{"compound": "an O vacancy near the interface of SiO2 on Si(001) (model 3)", "system": "0.1 Å into the amorphous SiO2 from interface 1, total charge 0, reaction: Si-Si + H2O → Si-OH + H-Si", "method": "HSE", "remark": "one path at one site in one model; not checked against measurements", "initial-state energy relative to the isolated neutral site and gas-phase H₂O [eV]": 0.37, "saddle-point energy relative to the neutral site and H₂O at infinite separation [eV]": 2.11, "final-state energy relative to the isolated neutral site and gas-phase H₂O [eV]": -0.31}